Crystal	Space group	Method	Remark	Energy of mixing from LiNbO2 and LiNbS2 in the P63/mmc structure [meV/atom]
LiNbSO	C2/m, No. 12	MACE-MPA-0+D3(BJ) (machine-learned potential)	doubtful: the cell and its end members may not have kept one structure	144.1